Computed values

sulfur (space group P3$_2$21, #154) | HSE06+BSE | lowest direct exciton binding energy: 0.765 eV | energy of the first bright exciton: 3.001 eV | refractive index at 589 nm including excitonic effects: 2.603; vs observed: S (orthorhombic, Fddd): refractive index = 2.04 (at 589 nm)
α-magnesium sulfate | HSE06+BSE | lowest direct exciton binding energy: 1.161 eV | refractive index at 589 nm including excitonic effects: 1.653; vs observed: refractive index = 1.56 (orthorhombic, at 589 nm, single value)
YGe2TaO8 (space group I-4m2) | HSE06+BSE | lowest direct exciton binding energy: 0.788 eV | energy of the first bright exciton: 4.756 eV | refractive index at 589 nm including excitonic effects: 2.137
RbBaSrO$_6$I (space group R3, #146) | G0W0+BSE | lowest direct exciton binding energy: 1.377 eV | refractive index at 589 nm including excitonic effects: 1.801
K2GaAlO4 (space group I-4) | HSE06+BSE | lowest direct exciton binding energy: 0.735 eV | refractive index at 589 nm including excitonic effects: 1.768
BaLa$_2$TiO$_6$ (space group C2/m, #12) | HSE06+BSE (remark: doubtful) | lowest direct exciton binding energy: 0.670 eV | energy of the first bright exciton: 4.259 eV | refractive index at 589 nm including excitonic effects: 2.255
LiHgBiF$_6$ (space group P3, #143) | HSE06+BSE | lowest direct exciton binding energy: 1.234 eV | energy of the first bright exciton: 4.455 eV | refractive index at 589 nm including excitonic effects: 1.928
LiFeF6 (space group R-3), +5.4% shear strain between [0001] and [11-20] | G0W0+BSE | lowest direct exciton binding energy: 3.699 eV | energy of the first bright exciton: 3.734 eV